Simulation summary

Within r²SCAN, Cs2Pt3O8 (space group C2/m) is found to have a density of electronic states at εF of 0.099 per eV per atom.
FeCo2 (space group P4/mmm) was studied in r²SCAN, where its density of electronic states at εF equals 0.72 per eV per atom.